{"compound": "K₂ScBiTe₄", "space_group": "No. 10", "method": "vdW-DF3-opt1", "calculated largest energy gap near the Fermi level [eV]": 1.500, "calculated HOMO-LUMO gap [eV]": 1.500}
{"compound": "InAl₂AsSb₂", "space_group": "No. 1", "system": "neutral In vacancy defect (site 1 of 2), 24-atom supercell", "method": "DFT-r2SCAN", "calculated largest energy gap near the Fermi level [eV]": 0.318, "calculated HOMO-LUMO gap [eV]": 0.000}